We ran r²SCAN+rVV10 on Sn2Se3S [R-3m, no. 166] and found that its valence-band separation E_v1 − E_v2 is 0.05 eV. When B2TeO5 [C2/c, no. 15] is calculated with HSE06, the calculated band gap is 4.99 eV. We ran r2SCAN on Y2Ir3Ga [R-3m, no. 166] and found that its d_NN(Ir–Ga) is 2.57 Å and its d_NN(Y–Ir) is 2.96 Å. When Ca3NiAl3Ge2 [P-62m, no. 189] is calculated with r2SCAN, the calcium 3d density of states at the Fermi energy per eV per calcium atom is 0.24, the nickel 3d density of states at the Fermi energy per eV per nickel atom is 0.20, the aluminum 3p density of states at the Fermi energy per eV per aluminum atom is 0.30, the germanium 4s density of states at the Fermi energy per eV per germanium atom is 0.009 and the germanium 4p density of states at the Fermi energy per eV per germanium atom is 0.36. When Gd2Ru3Ge5 [Ibam, no. 72] is calculated with r2SCAN, the density of states at the Fermi level is 0.14 per eV per atom. When LaMgZn5 [Pnma, no. 62] is calculated with r2SCAN, the ΔE_f is -0.32 eV atom⁻¹. When NiFe2Br8 [C2/m, no. 12] is calculated with r²SCAN+U+rVV10, the ΔE_hull is 59 meV per atom and the mass density is 4.19 g/cm³. When Mg2AuN [R-3m, no. 166] is calculated with r2SCAN, the 11 component of the elastic stiffness tensor in Voigt notation is 165 GPa, the 12 component of the elastic stiffness tensor in Voigt notation is 56.4 GPa, the 13 component of the elastic stiffness tensor in Voigt notation is 67.2 GPa, the 33 component of the elastic stiffness tensor in Voigt notation is 138 GPa, the 44 component of the elastic stiffness tensor in Voigt notation is 29.9 GPa and the 14 component of the elastic stiffness tensor in Voigt notation is 6.2 GPa. When CrMoF5 [P2_1/c, no. 14] is calculated with r²SCAN+U, the Cr 3d electron count per atom (filled states) is 4.3, the occupied Cr 3d band center relative to the valence band maximum is -1.33 eV, the Mo 4d electron count per atom (filled states) is 3.8, the occupied Mo 4d band center relative to the valence band maximum is -3.92 eV, the F 2p electron count per atom (filled states) is 5.6 and the occupied F 2p band center relative to the valence band maximum is -5.95 eV. When C17H16OS [P-1, no. 2] is calculated with r²SCAN+rVV10, the electron density-of-states effective mass is 5.1 mₑ, the N_C (300 K) is 2.9e+20 cm⁻³, the spacing of the two lowest CBs is 0.04 eV, the effective mass (holes) is 11 mₑ, the m_h* (DOS) is 9.5 mₑ and the VB effective density of states at 300 K is 7.3e+20 cm⁻³. When Y3Au2Al7 [Cmmm, no. 65] is calculated with r2SCAN, the mean Bader atomic volume of yttrium is 16.6 Å3, the mean Bader atomic volume of gold is 37.2 Å3 and the mean Bader atomic volume of aluminum is 16.0 Å3. We ran r²SCAN+rVV10 on BaAg2SnAs [I4mm, no. 107] and found that its mean Bader atomic volume of barium is 26.8 Å3, its mean Bader atomic volume of silver is 22.2 Å3, its mean Bader atomic volume of tin is 26.1 Å3 and its mean Bader atomic volume of arsenic is 26.6 Å3. We ran r2SCAN on TiNi2In5 [I4/mmm, no. 139] and found that its magnetic moment per atom is 0.00 μB/atom. We ran HSE06 on Rb5LiO2Te [P4/mmm, no. 123] and found that its calculated lowest direct bandgap is 1.95 eV, its calculated band gap with SOC is 1.95 eV and its calculated direct gap E_g,dir with spin-orbit coupling included is 1.96 eV. When C14 ZrFe2 [P6_3/mmc, no. 194] is calculated with r2SCAN, the magnetic moment per atom is 1.22 μB/atom. Experiment gives ZrFe2 (C15, Fd-3m) a saturation moment per atom of 1.07 μB. We ran r2SCAN on Zr3Zn3Al [Imm2, no. 44] and found that its zirconium 4d density of states at the Fermi energy per eV per zirconium atom is 1.25, its zinc 3d density of states at the Fermi energy per eV per zinc atom is 0.023 and its aluminum 3p density of states at the Fermi energy per eV per aluminum atom is 0.17. We ran r2SCAN on Ti4CoNi [P4/mmm] and found that its shear elastic modulus is 71.7 GPa, its Young's modulus is 185 GPa, its Poisson's ratio ν is 0.29, its mass density is 5.93 g/cm³, its bulk modulus is 146 GPa and its universal anisotropy index A^U is 0.17. We ran r2SCAN on AuSi [Cmcm, no. 63] and found that its mean Bader atomic volume of gold is 27.8 Å3 and its mean Bader atomic volume of silicon is 14.8 Å3. When Bi3ScO6 [R-3, no. 148] is calculated with HSE06, the calculated band gap is 3.46 eV. We ran r2SCAN on MgAgIn [P-6m2, no. 187] and found that its ρ × λ (worst axis) is 14.2 ×10⁻¹⁶ Ω m². When Y4AuC2 [Cmcm, no. 63] is calculated with r2SCAN, the mean Bader atomic volume of yttrium is 16.6 Å3, the mean Bader atomic volume of gold is 36.4 Å3 and the mean Bader atomic volume of carbon is 21.6 Å3. We ran r²SCAN+rVV10 on LiIn4Cl5 [I4/m, no. 87] and found that its in-plane (ab) electron effective mass is 0.25 mₑ and its effective electron mass in the c direction is 0.41 mₑ. When LaZrPd2Sb2 [P-3m1, no. 164] is calculated with r2SCAN, the lanthanum 5d density of states at the Fermi energy per eV per lanthanum atom is 0.21, the lanthanum 4f density of states at the Fermi energy per eV per lanthanum atom is 0.046, the zirconium 4d density of states at the Fermi energy per eV per zirconium atom is 0.54, the palladium 4d density of states at the Fermi energy per eV per palladium atom is 0.097, the antimony 5s density of states at the Fermi energy per eV per antimony atom is 0.003 and the antimony 5p density of states at the Fermi energy per eV per antimony atom is 0.083. We ran r²SCAN+rVV10 on CsK2Au3P2 [R-3m, no. 166] and found that its calculated direct gap E_g,dir with spin-orbit coupling included is 1.07 eV.